Computed values

## ZrGe2C3 [Imm2]
r²SCAN results
calculated smallest direct gap: 1.091 eV

## Hg2Zn4S3Se3 [P3m1], uniaxial ε_[0001] = +2%, ε⊥ = 0
r²SCAN results
calculated smallest direct gap: 0.821 eV

## Cd4ZnSe5 [I-4m2]
r²SCAN results
calculated smallest direct gap: 1.118 eV

## LiSrP [P-6m2]
GGA-PBEsol results
calculated smallest direct gap: 1.013 eV